Computed values

Bi2SeS2 (space group R-3m) / r2SCAN+rVV10 / E_f -0.41 eV per atom
TbFe6Sn6 (space group Cmcm) / r2SCAN / E_f -0.08 eV per atom
adelite (CaMg(AsO4)(OH)) / r2SCAN / E_f -2.30 eV per atom
ordered ZnSe0.2S0.8 (space group I-4) / r2SCAN+rVV10 / E_f -0.94 eV per atom
NiRu3Al4 (space group Pmmm) / r2SCAN / E_f -0.76 eV per atom
Ba2YMn3O7 (space group Pmmm) / r2SCAN / E_f -2.69 eV per atom
TaNb12In3 (space group Fm-3) / r2SCAN / E_f -0.08 eV per atom
Ca3CoNb2O9 (space group P21/c) / r2SCAN / E_f -2.96 eV per atom
BaFe2As2 (Ba122) (space group I4/mmm) / r2SCAN / E_f -0.68 eV per atom
Ta12MoO33 (space group C2) / HSE06 / E_f -2.87 eV per atom
spinel LiCrGeO4 (space group Imma) / r2SCAN / E_f -2.20 eV per atom
Cu2HgSiTeS3 (space group Cm) / r2SCANh / E_f -0.42 eV per atom
Ag2ZrTe3 (space group C2/m) / r2SCAN+rVV10 / E_f -0.56 eV per atom
CaTb2S4 (space group Fd-3m) / r2SCAN / E_f -2.38 eV per atom
AgZnGaS3 (space group Cc) / r2SCAN / E_f -0.73 eV per atom
BaPdSi3 (space group I4mm) / r2SCAN / E_f -0.49 eV per atom
Pb5Zr3Ti2O15 (space group Cm) / r2SCAN / E_f -2.64 eV per atom
MgPtO3 (space group R3c) / r2SCAN / E_f -1.57 eV per atom
Li3CrV4O8 (space group C2/m) / r2SCAN+U / E_f -2.38 eV per atom
Sr4RhPt (space group C2/c) / r2SCAN / E_f -0.45 eV per atom
AuAsS (space group Pca21) / r2SCAN+rVV10 / E_f -0.10 eV per atom
Ba3Cu4As4 (space group C2/m) / r2SCAN / E_f -0.72 eV per atom
KBaPSe4 (space group Pnma) / r2SCAN+rVV10 / E_f -1.21 eV per atom
Hf2Ni3As3 (space group Pnma) / r2SCAN / E_f -0.76 eV per atom
Mg4CoCu3 (space group Pmm2) / r2SCAN / E_f 0.06 eV per atom
Sc4SbTe3 (space group Cmmm) / PBEsol / E_f -1.14 eV per atom
smithite (AgAsS2) (space group C2/c) / r2SCAN / E_f -0.17 eV per atom
Zr5Pb3Si (space group P63/mcm) / r2SCAN / E_f -0.57 eV per atom
Sc2CdC (space group P63/mmc) / r2SCAN / E_f -0.52 eV per atom
trilayer nickelate La438 / r2SCAN+U / E_f -2.72 eV per atom
Na3MgHP2O8 (space group P-1) / r2SCAN+rVV10 / E_f -2.47 eV per atom
ordered HfGe0.125Si0.875 (space group P-1) / r2SCAN / E_f -0.83 eV per atom